DFT results

Q: What does GGA-PBEsol give for CeHfO4 (P4/mmm, no. 123)?
A: The theoretical bandgap is 1.90 eV.